DFT results

Compound	Symmetry	Case	Method	Remark	Vacancy trapping energy of interstitial chlorine neglecting zero-point energy (positive when trapping is favorable) [eV]	Vacancy trap binding energy for the chlorine interstitial (attraction positive, r2SCAN ZPVE included) [eV]
WC	P$\bar{6}$m2	chlorine trapped by the carbon vacancy, Cl adjacent to 6 W and 8 C	PBEsol on rescaled r2SCAN geometries	not checked against measurements; the small cell strains the interstitial, raising its energy	7.77	7.77